MgO (space group Fm-3m), Ag migration by the interstitial mechanism, path: the lowest for long-range travel, charge +1
functional: r²SCAN
remark: not checked against measurements
barrier height for migration: 0.09 eV

dissociation of adsorbed SiH3I into adsorbed SiH2I and H on the Si/Ti-terminated Ti5Si3(0001) surface
functional: rev-vdW-DF2
remark: this method missed its lab check; the program warned about an electronic state; an adsorbate has partly split; the barrier may be too low, as DFT didn't follow the whole path; it probably has a faster way to split
activation barrier relative to the adsorbed reactant: 0.37 eV

gas-phase reaction Ge(NMe2)2(OH)2 → Ge(NMe2)2(OH) + OH
functional: PBE0-D3(BJ)
Ge-L bond length in the reactant (L = leaving ligand, bound through O): 1.778 Å
summed Wiberg-Mayer bond order to the departing ligand: 0.76
relaxed force constant of the dissociating bond: 364 N/m
QTAIM charge of the leaving ligand in the reactant: -0.65 e
bond snapping energy (electronic, unrelaxed fragments): 439 kJ mol⁻¹

(100) 180° domain wall in tetragonal PbTiO3, at -2% biaxial strain across the polar axis
functional: r²SCAN
remark: not checked against measurements
DW energy: 364 mJ/m²
DW migration barrier (whole wall, one step): 704.9 mJ/m²
polarization difference across the domain wall: 254.0 μC cm⁻²

periodic (110) heterostructure of alternating SrTiO3 and CaTiO3 perovskite layers, 1 and 1 cation planes in turn, stress-free
functional: HSE06 on r2SCAN+rVV10 geometries
remark: not checked against measurements
energy with respect to 0.5 SrTiO3 + 0.5 CaTiO3 in their perovskite phases: 39.3 meV per formula unit

a 4-layer stack of WSe2 in AbA BcB AbA BcB stacking, sites lettered from the bottom, anions in capitals
functional: rev-vdW-DF2 with spin-orbit coupling
remark: not checked against measurements
difference in mean electrostatic potential at the atomic sites (layer 2 minus layer 1, counted from the bottom): -40.5 mV
difference in mean electrostatic potential at the atomic sites (layer 3 minus layer 2, counted from the bottom): 49.4 mV
difference in mean electrostatic potential at the atomic sites (layer 4 minus layer 3, counted from the bottom): -59.9 mV

In in place of one Ru atom 4.3 Å below the Al-terminated RuAl(100) surface
functional: rev-vdW-DF2
height of In relative to the top atomic plane of the clean surface: -4.26 Å
In off-centering distance: 0.04 Å
nearest-neighbor In–Al distance: 2.77 Å
nearest-neighbor In–Ru distance: 2.91 Å
atoms-in-molecules (AIM) charge of indium: -0.32 e
Δr_max (host atoms): 0.22 Å

gaseous BMe(OMe), name: methoxo(methyl)boron
functional: CCSD(T)//ωB97X-D3(BJ)
remark: not checked against measurements
vertical ionisation energy (VIE): 7.35 eV
adiabatic ionization energy: 5.73 eV
EA (adiabatic): 0.24 eV
E(neutral) − E(anion) at the anion's equilibrium geometry: 0.46 eV

F* on Rh(111) with 11.9 pre-adsorbed O* per nm², 1.01 nm² cell
functional: RPBE//rev-vdW-DF2
remark: the same calculation in rev-vdW-DF2 missed its lab check on clean surfaces
adsorption energy E_ads (negative = bound): -2.80 eV
change in adsorbate binding energy from the clean surface (positive = weakened, negative = strengthened): 0.42 eV

gas-phase EI fragmentation pathway GeH2(OH) + e⁻ → GeH(OH) + H⁺ + 2e⁻
functional: PBE0-D3(BJ)//ωB97X-D3(BJ)
remark: not checked against measurements
Eth (thermochemical, 0 K): 15.45 eV

Ge substituting for one Si atom at a depth of 4.2 Å in Si-terminated RhSi(011) (MnP structure), axes b < a < c
functional: rev-vdW-DF2
remark: this method missed its lab check on pure metals
energy to replace one silicon atom with germanium using the elemental solids as reservoirs: 0.63 eV

reduced-density amorphous InGaZnO4 (ρ = 4.75 g cm⁻³), O atom (bonded to 1 Ga and 2 Zn; 3.21 Å from the defect) at interstitial H (charge +1; as a hydroxyl; nearest metals Zn at 2.3 Å, Zn at 2.4 Å, In at 2.6 Å, Zn at 2.7 Å and Ga at 2.9 Å)
functional: r²SCAN
remark: such values missed their lab check; a learned potential made the glass; the sign means little, as η is near 1
nuclear quadrupole coupling constant C_Q of ¹⁷O: -4.87 MHz
EFG asymmetry parameter η: 0.95

dissociation step *CCHCH2CCCHCHC → *CCHCH2CC + *CHCHC on the (0001) facet of Ru
functional: optB88-vdW//rev-vdW-DF2
remark: the same calculation in rev-vdW-DF2 missed its lab check
activation barrier relative to the adsorbed reactant: 1.21 eV

a 5-layer stack of BN in Ab Ca Ab Bc Cb stacking, sites lettered from the bottom, anions in capitals
functional: rev-vdW-DF2 with spin-orbit coupling
remark: not checked against measurements
calculated energy gap: 4.1 eV

free pair of neutral copper and cadmium atoms, lowest electronic state found, relative to the separate atoms
functional: scalar-relativistic ωB97M-V
remark: not checked against measurements
interaction potential at an internuclear distance of 0.7 Å: 632.2 eV
interaction potential at an internuclear distance of 0.8 Å: 385.0 eV
interaction potential at an internuclear distance of 0.9 Å: 242.8 eV
interaction potential at an internuclear distance of 1 Å: 155.5 eV
interaction potential at an internuclear distance of 1.1 Å: 100.4 eV
interaction potential at an internuclear distance of 1.2 Å: 64.33 eV

non-crystalline In-Zn oxide of metal composition In:Zn = 1:3, O atom (bonded to 2 In and 2 Zn; 3.62 Å from the defect) at interstitial H (charge -1; as a hydroxyl; nearest metals Zn at 2.4 Å, In at 2.5 Å, Zn at 2.6 Å, In at 2.6 Å and Zn at 2.8 Å)
functional: r²SCAN
remark: such values missed their lab check; a learned potential made the glass; metals trap two of the electrons, and in HSE06 such forms are almost never as stable as charge +1; includes a lasting rearrangement of the glass
nuclear quadrupole coupling constant C_Q of ¹⁷O: 1.25 MHz
EFG asymmetry parameter η: 0.56